Within HSE06, a (11-20)-oriented film of RbMgCrBr6 (around 10 angstroms thick, outermost bromine swapped out for chlorine) is found to have a maximum atom-resolved spin moment of 3.034 μ_B.

The (010) facet of RuBiAs (P2_1/c, #14) (t_film = 12.9 Å) was studied in SG4, where its average DOS within approximately ±0.2 eV of the Fermi level equals 0.537 states/eV per atom.

Within HSE06, the (010) facet of Ba3MoO6 (C2/m, #12) (t_film = 6.0 Å) is found to have a calculated lowest direct band-gap energy E_dir of 3.568 eV.

Within r2SCAN, NaCrF6 (R-3) is found to have an average DOS within approximately ±0.4 eV of the Fermi level of 0.519 states/eV per atom, a near-EF spin polarization of 100 % and a maximum atom-resolved spin moment of 1.121 μ_B.